First-principles data

| Crystal | System | Theory | Remark | Result |
|---|---|---|---|---|
| cubic diamond (carbon) | W substitutional, uncharged, 2 unpaired e⁻ | DFT (PBEsol) | from a small supercell, whose images affect the defect strongly | nearest-neighbor W–C distance (4 C atoms) 1.87 angstrom; longitudinal force constant ΦL(W–C) for the 4 C atoms nearest to W 35.7 eV/Å² |
| 4H-silicon carbide | W substituting for Si, 4H phase, k-type Si position, uncharged defect, 2 unpaired e⁻ | r2SCAN meta-GGA | - | nearest-neighbor W–C distance (3 C atoms) 2.03 angstrom; longitudinal force constant ΦL(W–C) for the 3 C atoms nearest to W 14.5 eV/Å²; separation between tungsten and its 4th closest neighboring carbon atom 2.07 angstrom; bond-stretching force constant k between W and its 4th closest C atom 11.5 eV/Å² |